Computed values

- WO3 (space group R3c): DD-r2SCANH with spin-orbit coupling bandgap difference (lowest direct − fundamental, DD-r2SCANH) 0.04 eV